First-principles data

interstitial H in amorphous In-Al-Zn-O with an In:Al:Zn atomic ratio of 3:1:2, average over sites | HSE06 (relaxed in HSE06) + transition-state theory with r2SCAN prefactors (remark: a learned potential made the glass; not checked against measurements; leaves out hops that are too fast for the theory, which lowers the mean) | lg(k/s⁻¹) of the lowest-barrier H⁺ hop to a different O at 100 °C, charge state +1 4.4 | lg(k/s⁻¹) of the lowest-barrier H⁺ hop to a different O at 250 °C, charge state +1 6.9 | lg(k/s⁻¹) of the lowest-barrier H⁺ hop to a different O at 400 °C, charge state +1 8.3
single hydrogen atom at an oxygen vacancy site in amorphous Ga-Sn-Zn oxide, cation ratio Ga:Sn:Zn = 1:2:4, average over sites | r2SCAN + transition-state theory (remark: a learned potential made the glass; not checked against measurements) | log10 of the hop rate (s⁻¹) for the lowest-barrier jump of metal-bound H to form a hydroxyl, charge state +1, 100 °C -3.6 | log10 of the hop rate (s⁻¹) for the lowest-barrier jump of metal-bound H to form a hydroxyl, charge state +1, 250 °C 1.2 | log10 of the hop rate (s⁻¹) for the lowest-barrier jump of metal-bound H to form a hydroxyl, charge state +1, 400 °C 4.0
O vacancy with one H inside, in amorphous InHfO (cation ratio In:Hf = 5:1), average over sites | HISS + transition-state theory with r2SCAN prefactors (remark: a learned potential made the glass; not checked against measurements; in r2SCAN it would probably ionise first at some sites) | log10 of the hop rate (s⁻¹) for the lowest-barrier jump of metal-bound H to form a hydroxyl, charge state +1, 100 °C -5.2 | log10 of the hop rate (s⁻¹) for the lowest-barrier jump of metal-bound H to form a hydroxyl, charge state +1, 250 °C -0.1 | log10 of the hop rate (s⁻¹) for the lowest-barrier jump of metal-bound H to form a hydroxyl, charge state +1, 400 °C 2.9
H_i in a-InGaZnO₄, average over sites | HSE06 (relaxed in HSE06) + transition-state theory with r2SCAN prefactors (remark: a learned potential made the glass; not checked against measurements; leaves out hops that are too fast for the theory, which lowers the mean) | lg(k/s⁻¹) of the lowest-barrier H⁺ hop to a different O at 400 °C, charge state +1 8.4
F_i in a-Ga-Zn-O (Ga:Zn = 5:1), average over sites | HSE06 + transition-state theory with r2SCAN prefactors (remark: a learned potential made the glass; not checked against measurements; a lower hop is often missed; one hop doesn't show how mobile it is) | log₁₀ of the minimum-barrier F site-to-site hop rate (per s), charge -1, at 100 °C 1.4 | log₁₀ of the minimum-barrier F site-to-site hop rate (per s), charge -1, at 250 °C 4.7 | log₁₀ of the minimum-barrier F site-to-site hop rate (per s), charge -1, at 400 °C 6.5
interstitial H in amorphous In-Sn oxide (In:Sn = 9:1), mean over sites | HSE06 (relaxed in HSE06) + transition-state theory with r2SCAN prefactors (remark: a learned potential made the glass; not checked against measurements) | lg(k/s⁻¹) of the lowest-barrier H⁺ hop to a different O at 100 °C, charge state +1 6.1 | lg(k/s⁻¹) of the lowest-barrier H⁺ hop to a different O at 250 °C, charge state +1 8.0 | lg(k/s⁻¹) of the lowest-barrier H⁺ hop to a different O at 400 °C, charge state +1 9.2
interstitial H₂ molecule in a-GaZnO with Ga:Zn = 2:1, mean over sites beside voids | HSE06 (relaxed in HSE06) + transition-state theory with r2SCAN prefactors (remark: a learned potential made the glass; not checked against measurements) | lg of the lowest-barrier H₂ → metal–H + hydroxyl rate in s⁻¹, 0 charge state, 100 °C 2.4
interstitial O₂ molecule in a-GaZnO with Ga:Zn = 1:1, mean over sites beside voids | HISS + transition-state theory with r2SCAN prefactors (remark: a learned potential made the glass; not checked against measurements; it may sooner change its charge at most sites; a lower hop is often missed; one hop doesn't show how mobile it is) | log10 of the lowest-barrier hop rate per second for O₂ migration, charge 0, at 100 °C -5.5 | log10 of the lowest-barrier hop rate per second for O₂ migration, charge 0, at 250 °C -0.4 | log10 of the lowest-barrier hop rate per second for O₂ migration, charge 0, at 400 °C 2.4
substitutional Cl at the O site in a-InGaZnO with In:Ga:Zn = 1:2:1, average over sites | HSE06 + transition-state theory with r2SCAN prefactors (remark: a learned potential made the glass; not checked against measurements; a lower hop is often missed; one hop doesn't show how mobile it is) | log₁₀ of the minimum-barrier Cl site-to-site hop rate (per s), charge +1, at 100 °C -16.4 | log₁₀ of the minimum-barrier Cl site-to-site hop rate (per s), charge +1, at 250 °C -8.1 | log₁₀ of the minimum-barrier Cl site-to-site hop rate (per s), charge +1, at 400 °C -3.5
interstitial Cl in amorphous Ga-Zn oxide (Ga:Zn = 1:2), mean over sites | HSE06 + transition-state theory with r2SCAN prefactors (remark: a learned potential made the glass; not checked against measurements; a lower hop is often missed; one hop doesn't show how mobile it is) | log₁₀ of the minimum-barrier Cl site-to-site hop rate (per s), charge -1, at 100 °C 0.9 | log₁₀ of the minimum-barrier Cl site-to-site hop rate (per s), charge -1, at 250 °C 4.3 | log₁₀ of the minimum-barrier Cl site-to-site hop rate (per s), charge -1, at 400 °C 6.1
interstitial O in amorphous In-Ga-Zn-O with an In:Ga:Zn atomic ratio of 2:1:2, average over sites | HISS + transition-state theory with r2SCAN prefactors (remark: a learned potential made the glass; not checked against measurements; it may sooner change its charge at some sites; a lower hop is often missed) | log10 of the lowest-barrier jump rate of the surplus oxide ion, s⁻¹, charge state -2, T = 100 °C 4.6 | log10 of the lowest-barrier jump rate of the surplus oxide ion, s⁻¹, charge state -2, T = 250 °C 6.9 | log10 of the lowest-barrier jump rate of the surplus oxide ion, s⁻¹, charge state -2, T = 400 °C 8.2
interstitial H in amorphous In-Ga-Mg-O with an In:Ga:Mg atomic ratio of 1:1:1, average over sites | HSE06 (relaxed in HSE06) + transition-state theory with r2SCAN prefactors (remark: a learned potential made the glass; not checked against measurements; in r2SCAN it would probably ionise first at some sites) | log10 rate constant (s⁻¹) at 100 °C for M–H → M′–H transfer over the lowest barrier, q = -1 1.7 | log10 rate constant (s⁻¹) at 250 °C for M–H → M′–H transfer over the lowest barrier, q = -1 5.0 | log10 rate constant (s⁻¹) at 400 °C for M–H → M′–H transfer over the lowest barrier, q = -1 6.8
an interstitial H2 molecule in amorphous In-Ga-Zn oxide (In:Ga:Zn = 2:2:1), mean over sites beside voids | HISS + transition-state theory with r2SCAN prefactors (remark: a learned potential made the glass; not checked against measurements) | log10 of the lowest-barrier hop rate per second for H₂ migration, charge 0, at 100 °C 3.9 | log10 of the lowest-barrier hop rate per second for H₂ migration, charge 0, at 250 °C 6.4 | log10 of the lowest-barrier hop rate per second for H₂ migration, charge 0, at 400 °C 7.8
O-vacancy defect in a-In-Ga-Sn-O of metal composition In:Ga:Sn = 4:1:1 (atomic), average over sites | DD-PBE0 + transition-state theory with r2SCAN prefactors (remark: a learned potential made the glass; not checked against measurements; only 6 of 24 sites gave a value; in r2SCAN it would probably ionise first at most sites; a larger cell would probably lower r2SCAN's barrier at some sites) | log10 rate constant (s⁻¹) at 100 °C for the lowest-barrier vacancy migration step, q = 0 -10.1 | log10 rate constant (s⁻¹) at 250 °C for the lowest-barrier vacancy migration step, q = 0 -3.5 | log10 rate constant (s⁻¹) at 400 °C for the lowest-barrier vacancy migration step, q = 0 0.2
H_i in a-In-La-O (In:La = 5:1), average over sites | HSE06 (relaxed in HSE06) + transition-state theory with r2SCAN prefactors (remark: a learned potential made the glass; not checked against measurements) | lg(k/s⁻¹) of the lowest-barrier H⁺ hop to a different O at 100 °C, charge state +1 4.9 | lg(k/s⁻¹) of the lowest-barrier H⁺ hop to a different O at 250 °C, charge state +1 7.2 | lg(k/s⁻¹) of the lowest-barrier H⁺ hop to a different O at 400 °C, charge state +1 8.5
O vacancy with one H inside, in amorphous InSiO (cation ratio In:Si = 14:1), average over sites | HSE06 (relaxed in HSE06) + transition-state theory with r2SCAN prefactors (remark: a learned potential made the glass; not checked against measurements; in r2SCAN it would probably ionise first at some sites) | log10 rate constant (s⁻¹) at 100 °C for M–H → M′–H transfer over the lowest barrier, q = +1 -7.3 | log10 rate constant (s⁻¹) at 250 °C for M–H → M′–H transfer over the lowest barrier, q = +1 -1.5 | log10 rate constant (s⁻¹) at 400 °C for M–H → M′–H transfer over the lowest barrier, q = +1 1.7
interstitial H in amorphous Al-Sn-Zn-O with an Al:Sn:Zn atomic ratio of 1:2:4, average over sites | HISS + transition-state theory with r2SCAN prefactors (remark: a learned potential made the glass; not checked against measurements; a larger cell would probably lower r2SCAN's barrier at some sites) | log10 of the hop rate (s⁻¹) for the lowest-barrier jump of metal-bound H to form a hydroxyl, charge state -1, 100 °C -1.1 | log10 of the hop rate (s⁻¹) for the lowest-barrier jump of metal-bound H to form a hydroxyl, charge state -1, 250 °C 2.9 | log10 of the hop rate (s⁻¹) for the lowest-barrier jump of metal-bound H to form a hydroxyl, charge state -1, 400 °C 5.2
F-for-O substitution in amorphous In-Zn oxide with 2 In to every 1 Zn, average over sites | HSE06 (relaxed in HSE06) + transition-state theory with r2SCAN prefactors (remark: a learned potential made the glass; not checked against measurements; a lower hop is often missed; one hop doesn't show how mobile it is) | log₁₀ of the minimum-barrier F site-to-site hop rate (per s), charge +1, at 100 °C -3.6 | log₁₀ of the minimum-barrier F site-to-site hop rate (per s), charge +1, at 250 °C 1.3 | log₁₀ of the minimum-barrier F site-to-site hop rate (per s), charge +1, at 400 °C 4.0
interstitial N₂ molecule in 10:1:1 amorphous In-Ga-Zn oxide (ratio In:Ga:Zn), mean over sites beside voids | DD-PBE0 + transition-state theory with r2SCAN prefactors (remark: a learned potential made the glass; not checked against measurements; a lower hop is often missed; one hop doesn't show how mobile it is) | log10 of the lowest-barrier hop rate per second for N₂ migration, charge 0, at 100 °C -5.3 | log10 of the lowest-barrier hop rate per second for N₂ migration, charge 0, at 250 °C -0.1 | log10 of the lowest-barrier hop rate per second for N₂ migration, charge 0, at 400 °C 2.7
an O vacancy holding one H in amorphous In-W oxide (In:W = 5:1), mean over sites | HISS + transition-state theory with r2SCAN prefactors (remark: a learned potential made the glass; not checked against measurements; in r2SCAN it would probably ionise first at some sites) | log10 rate constant (s⁻¹) at 100 °C for M–H → M′–H transfer over the lowest barrier, q = +1 -4.9 | log10 rate constant (s⁻¹) at 250 °C for M–H → M′–H transfer over the lowest barrier, q = +1 0.4 | log10 rate constant (s⁻¹) at 400 °C for M–H → M′–H transfer over the lowest barrier, q = +1 3.3
interstitial molecular N₂ in amorphous Ga₂O₃, mean over sites beside voids | r2SCAN + transition-state theory (remark: a learned potential made the glass; not checked against measurements; a lower hop is often missed; one hop doesn't show how mobile it is) | log10 of the lowest-barrier hop rate per second for N₂ migration, charge 0, at 100 °C -26.6 | log10 of the lowest-barrier hop rate per second for N₂ migration, charge 0, at 250 °C -15.5 | log10 of the lowest-barrier hop rate per second for N₂ migration, charge 0, at 400 °C -9.3
interstitial N₂ molecule in a-InZnO with In:Zn = 1:3, mean over sites beside voids | HISS + transition-state theory with r2SCAN prefactors (remark: a learned potential made the glass; not checked against measurements; a lower hop is often missed; one hop doesn't show how mobile it is) | log10 of the lowest-barrier hop rate per second for N₂ migration, charge 0, at 100 °C -7.9 | log10 of the lowest-barrier hop rate per second for N₂ migration, charge 0, at 250 °C -1.9 | log10 of the lowest-barrier hop rate per second for N₂ migration, charge 0, at 400 °C 1.4
H_i in a-In-Al-O (In:Al = 2:1), average over sites | HSE06 + transition-state theory with r2SCAN prefactors (remark: a learned potential made the glass; not checked against measurements; in r2SCAN it would probably ionise first at some sites) | log10 rate constant (s⁻¹) at 100 °C for M–H → M′–H transfer over the lowest barrier, q = -1 2.1 | log10 rate constant (s⁻¹) at 250 °C for M–H → M′–H transfer over the lowest barrier, q = -1 5.2 | log10 rate constant (s⁻¹) at 400 °C for M–H → M′–H transfer over the lowest barrier, q = -1 7.0